Compound	Space group	Case	Functional	Remark	Result
orthorhombic PdBrCl	Cmcm	-	a learned potential, harmonic, on a structure that the potential relaxed and DFT didn't	-	lowest zone-center optical phonon frequency (MLIP, imaginary shown as negative) 17 1/cm; highest Γ-point phonon frequency without LO-TO splitting (machine-learning potential) 325 1/cm; phonon ω_min over cell-doubling q (ML potential, < 0 if imaginary) -5 1/cm; upper limit of the phonon spectrum predicted by an ML potential 340 1/cm
rhombohedral Sr₇LaTa₆V₂O₂₄	R3	-	r2SCAN	-	volumetric mass density 7.48 g/cm³; E_compound − E_competing phases 40 meV/atom; atomization energy per atom 6.74 eV atom⁻¹; total density of states (TDOS) at EF 0.11 per eV per atom
rhombohedral LuCu₆Ta₇O₂₂	R3̄	-	r2SCAN+U	-	volumetric mass density 8.40 g/cm³; E_compound − E_competing phases 32 meV/atom
trigonal LaMgIO₆	P3̄1c	-	HSE06	-	theoretical minimum direct energy gap 5.30 eV; theoretical electronic band gap Eg with SOC included 5.25 eV; volumetric mass density 5.29 g/cm³; E_compound − E_competing phases -87 meV/atom
rhombohedral ZnSi₂S	R3m	temperature: 300, grain: 20	Boltzmann equation in r2SCAN	-	average lattice thermal conductivity at 300 K from the Boltzmann transport equation with r2SCAN 19.81 W m⁻¹ K⁻¹; lowest directional κL at 300 K (r2SCAN, phonon BTE) 17.28 W m⁻¹ K⁻¹; lattice thermal conductivity anisotropy ratio κ_max/κ_min at 300 K (BTE, r2SCAN) 1.22; mean ratio of phonon line width to phonon frequency at 300 K (DFT-BTE, r2SCAN) 0.92 %; fraction of the phonon thermal conductivity carried by interband tunneling at 300 K (r2SCAN BTE) 0.38 %; average lattice thermal conductivity at 300 K for a grain size of 20 nm (r2SCAN) 5.3 W m⁻¹ K⁻¹
rhombohedral indium(III) bromide	R3̄m	temperature: 300	Boltzmann equation in PET-MAD, on a structure that the potential relaxed and DFT didn't	-	relative coherence contribution to the lattice thermal conductivity at 300 K (BTE, machine-learned potential) 27.99 %; 4ph share of the total scattering rate of heat-carrying phonons at 300 K (phonon BTE with an ML potential) 14.5 %; MLIP-BTE mean free path Λ50 at 50% thermal conductivity accumulation at 300 K 40.2 nm; MLIP lattice thermal conductivity in the a direction at 300 K from the phonon BTE 0.78 W m⁻¹ K⁻¹; lattice thermal conductivity along the b axis at 300 K from the Boltzmann transport equation with a machine-learning potential 0.78 W m⁻¹ K⁻¹; c-axis κ_lat at 300 K from Boltzmann transport with a machine-learned force field 0.40 W m⁻¹ K⁻¹
rhombohedral YCu₂ScO₄	R3̄m	-	r2SCAN	-	net magnetic moment μ 0.00 μB/atom
hexagonal Zr₄Mo₃Tc₅	P6̄m2	-	r2SCAN	-	atomic volume 17.5 A^3/atom
tetragonal Cu₆AgAu₆	I4/mmm	(110) slab	r2SCAN	-	work function 4.78 eV
monoclinic Sb₂P₃N₇	C2/c	-	r2SCAN	-	shear modulus 83.2 GPa; tensile modulus 204 GPa
tetragonal Hg₂CdZnS₄	I4̄2m	temperature: 600, bands: hse06, carriers: holes, doping: 19	AMSET without the carriers' screening of phonons (r2SCAN's bands fitted to HSE06's, with spin-orbit coupling)	-	thermoelectric power from AMSET for 10¹⁹ holes/cm³ at 600 K 458 uV/K; AMSET-calculated p-type power factor maximized over carrier concentration at 600 K 13.4 μW/(cm K²); AMSET best-axis power factor S²σ at optimal hole doping at 600 K 13.5 μW/(cm K²); p-type power factor anisotropy at 600 K (AMSET, best-axis peak over worst-axis value at the same doping) 1.0; peak p-type ZT at 600 K with an assumed lattice thermal conductivity 0.46
TiMoSi4	P4/mmm	-	r2SCAN	the magnetic order is undecided	largest atom-resolved magnetic moment 0.11 μ_B; Js 0.00 T; absolute value of the spin polarization at EF 0.00 %; E(lowest non-FM order) − E(FM) 0.0 meV per magnetic atom